* Sb3InGa2Se6Te3, sheet: DFT (LDA) (remark: doubtful: it includes the strain energy of another functional's geometry) ΔE_mix vs. isostructural 2D SbGaSe2Te and 2D SbInSe2Te -1.695 meV atom⁻¹